Computed values

## tetragonal Ba2Pt2BCl2 [I4/mmm], temperature: 300
PET-OMat, anharmonic (SCPH), static frequency at 300 K, on a structure that the potential relaxed and DFT didn't results
static frequency of the lowest Γ-point optical phonon at 300 K from SCPH with a machine-learned potential: 30 1/cm